We ran r2SCAN+rVV10 on one Ne atom in MgAl₂O₄ with an amorphous structure (at one cell's bottleneck, in a ring of 5 Al and 5 O atoms, centred 1.16 Å from the nearest atom of the undisturbed glass, closest contact Ne to Al 2.15 Å) (remark: a learned potential made the glass; bonds of the glass change) and found that its length of the hop over the barrier is 3.8 Å, its largest net move of an atom of the glass in the hop over the barrier is 0.7 Å, its barrier of that single hop from its shallower side (at coarser settings) is 0.63 eV and its barrier of that single hop from its deeper side (at coarser settings) is 1.60 eV.